Calculated properties

Formula  Space group  Theory  Remark  Highest Γ-point phonon frequency [cm⁻¹]
orthorhombic Sn₇C  Pmm2, No. 25  LDA  without LO-TO splitting  509
tetragonal Ti₂Ir  I4/mmm, No. 139  BEEF-vdW  without LO-TO splitting  349
rhombohedral CdZn₄Se₂Te₃  R3m, No. 160  PBEsol  without LO-TO splitting  228
CaMnRhP2  I-4m2  PBEsol  without LO-TO splitting  396